Na4IrO4 [C2/m]
functional: HSE
conduction-band effective mass: 1.74 m₀

lead titanate [No. 11], (100) plane strained biaxially by +3%, remaining dimensions unchanged
functional: GGA-PBEsol
ΔE vs. the undeformed cell: 10.05 meV/atom
average in-plane normal stress (+ tensile, − compressive): 3.350 GPa